Computed values

DFT (PBEsol) predicts that W3Os2SiC(211) surface (Fd-3m) has a surface formation energy of 2.9 J m-2.

DFT (r2SCAN) gives the (21-1) surface of Li2Hf6Os5Cu2Sb6 (C2) (remark: may be polar) a surface formation energy of 1.6 J m-2.

r2SCAN+rVV10 gives the (001) face of tantalum sulfide Ta4S (P4/nmm) a surface formation energy of 0.3 J m-2.

r2SCAN+rVV10 gives B2SO6(010) surface (Cc) a surface formation energy of 0.4 J m-2.

DFT (r2SCAN) gives the (11-20) face of RbLaO(CO3) (P-6m2) a surface formation energy of 0.5 J m-2.

DFT (r2SCAN) gives the (2-10) surface of LaLu(BO3)2 (P-1) (remark: perhaps lowered by a distortion) a surface formation energy of 0.7 J m-2.

r2SCAN+rVV10 predicts that the (011) face of OsGa2 intermetallic (Fddd) has a surface formation energy of 2.2 J m-2.

DFT (r2SCAN) predicts that the (01-15) face of TaNi4Be intermetallic (R3m) (no spin) has a surface formation energy of 2.7 J m-2.

DFT (PBEsol) predicts that LaWCoNiSi2(01-12) surface (P3m1) (no spin) has a surface formation energy of 2.0 J m-2.

r2SCAN+rVV10 gives the (201) face of barium beryllium indium selenide Ba2BeIn2Se6 (Cc) a surface formation energy of 0.4 J m-2.

r2SCAN+rVV10 gives the (112) face of actinium magnesium hafnium selenide Ac2MgHfSe6 (P21/c) a surface formation energy of 0.8 J m-2.

DFT (r2SCAN) predicts that the (331) face of strontium ruthenium oxide Sr2Ru2O7 (Fd-3m) has a surface formation energy of 1.0 J m-2.

r2SCAN+rVV10 predicts that MgCd2Se2S(310) surface (Cmc21) has a surface formation energy of 0.5 J m-2.

r2SCAN+D4 gives 1T-titanium(IV) telluride(0001) surface (P-3m1) a surface formation energy of 0.1 J m-2.

r2SCAN+D4 gives the (20-1) surface of AgMo6Te6 (C2/m) a surface formation energy of 0.2 J m-2.

r2SCAN+rVV10 predicts that the (11-20) surface of SnGeSe2 (R3m) (remark: perhaps lowered by a distortion) has a surface formation energy of 0.4 J m-2.

DFT (r2SCAN) predicts that the (130) surface of Be2SiS2Cl4 (Ibam) has a surface formation energy of 0.0 J m-2.

DFT (r2SCAN) gives the (110) face of Ti3Mo2Tc2 intermetallic (I4/mmm) a surface formation energy of 2.5 J m-2.

r2SCAN+rVV10 predicts that InRh3Te2S3(010) surface (P212121) has a surface formation energy of 1.0 J m-2.

r2SCAN+rVV10 gives Ba2CaB2N4(10-10) surface (R-3m) (remark: may be polar) a surface formation energy of 1.1 J m-2.

r2SCAN+rVV10 predicts that the (100) face of thallium gallium iodide TlGaI4 (P21/c) has a surface formation energy of 0.1 J m-2.

r2SCAN+U gives the (100) face of copper zirconium oxide Cu2ZrO4 (I41/a) a surface formation energy of 1.7 J m-2.

DFT (r2SCAN) predicts that the (010) face of mercury scandium oxide HgScO2 (P2/m) has a surface formation energy of 0.7 J m-2.

r2SCAN+rVV10 predicts that the (311) surface of In7AlP8 (F-43m) has a surface formation energy of 1.1 J m-2.

DFT (r2SCAN) gives the (151) face of Co4Ni4PtAl intermetallic (Cmmm) a surface formation energy of 2.1 J m-2.

DFT (r2SCAN) predicts that the (150) face of scandium nickel silicide Sc2NiSi6 (Cmmm) (no spin) has a surface formation energy of 1.5 J m-2.

DFT (r2SCAN) predicts that lithium iron dioxide(100) surface (Fd-3m) has a surface formation energy of 0.8 J m-2.

DFT (r2SCAN) gives the (21-31) face of Sr4Ga6O12(O2) (R3) a surface formation energy of 1.1 J m-2.

DFT (r2SCAN) gives CaLaCuGaO5(14-1) surface (Cm) (remark: may be polar) a surface formation energy of 1.1 J m-2.

DFT (r2SCAN) gives the (212) face of CoPdPt2 intermetallic (P4/mmm) a surface formation energy of 1.9 J m-2.

r2SCAN+rVV10 gives the (001) surface of RhAs (Pnma) a surface formation energy of 1.2 J m-2.

DFT (r2SCAN) predicts that Lu3As5O12(10-10) surface (R3) has a surface formation energy of 0.7 J m-2.